Sc3Si5 on a SiGe (001) substrate by r²SCAN with HSE06 band edges => Ec − EF at the interface 0.308 eV, EF − Ev at the interface 0.726 eV
Ag (111) deposited on LaOCl (001) (matlockite type) by r²SCAN+rVV10 with HSE06 band edges => Ec − EF at the interface 1.63 eV
I4/mmm WSi2(110) on Ibam SiS2(010) by r²SCAN+rVV10 with HSE06 band edges (remark: this method failed a lab check: a barrier's change between two metals on one substrate) => Ec − EF at the interface 1.38 eV, EF − Ev at the interface 2.50 eV
Fm-3m Cu(110) on Ia-3 Lu2O3(110) by r²SCAN+rVV10 with HSE06 band edges (remark: this method failed a lab check: a barrier's change between two metals on one substrate) => Ec − EF at the interface 2.09 eV, EF − Ev at the interface 3.63 eV